K3MgCuBiO6 (space group C2) / MS1 (remark: doubtful: it includes the strain energy of another functional's geometry) / formation energy -1.42 eV atom⁻¹